Simulation summary

## SrNb3O7N (space group Cm)
r²SCAN results
V/N: 14 Å3/atom

## KLiAl2Cl8 (space group R-3)
r²SCAN+rVV10 results
V/N: 24 Å3/atom

## Zr2FeRh (space group P4/mmm)
r²SCAN results
V/N: 17 Å3/atom

## BaLaPt2 (space group P4/mmm)
r²SCAN results
V/N: 26 Å3/atom

## BaLa2In2Se7 (space group Pbam)
r²SCAN+rVV10 results
V/N: 28 Å3/atom

## Cs2AuBr (space group P4/mmm)
r²SCAN+rVV10 results
V/N: 38 Å3/atom

## RbTl2TaBr8 (space group P2/m)
r²SCAN+rVV10 results
V/N: 35 Å3/atom

## Sc2InB2 (space group Cmmm)
r²SCAN results
V/N: 15 Å3/atom

## CoNi2 (space group P21/m)
r²SCAN results
V/N: 11 Å3/atom

## PrGeSi (space group Imma)
r²SCAN results
V/N: 22 Å3/atom

## ordered Sr0.5Ca0.5TcO4 (space group I-4)
r²SCAN results
V/N: 14 Å3/atom

## Tl3U3TiS8 (space group R-3m)
r²SCAN+rVV10 results
V/N: 27 Å3/atom

## La2ReOs2B5 (space group C2)
r²SCAN results
V/N: 15 Å3/atom

## Ti4Ru5In (space group P4/mmm)
r²SCAN results
V/N: 15 Å3/atom

## Hf3Ni3PdAs4 (space group Pm)
r²SCAN results
V/N: 16 Å3/atom

## La8Ni2C (space group C2/m)
r²SCAN results
V/N: 30 Å3/atom

## SeBr2 (space group Fd-3m)
r²SCAN+rVV10 results
V/N: 70 Å3/atom

## La2Mg4CoIr (space group Amm2)
r²SCAN results
V/N: 23 Å3/atom

## Er(ClO4)3·H2O (space group P-1)
r²SCAN results
V/N: 12 Å3/atom

## La5PS4 (space group I4/mmm)
r²SCAN+rVV10 results
V/N: 26 Å3/atom

## MnGeOSe (space group P21/c)
r²SCAN results
V/N: 19 Å3/atom

## Ca2PtAg (space group Fm-3m)
r²SCAN results
V/N: 23 Å3/atom

## CaPt2Bi2 (space group P21/m)
r²SCAN+rVV10 results
V/N: 24 Å3/atom

## Zr3S4 (space group P-1)
r²SCAN results
V/N: 20 Å3/atom